{"formula": "monoclinic Ni8In2Sb", "sg": "#12", "xc": "SevenNet-0 (machine-learned potential)", "incompressibility [GPa]": 143}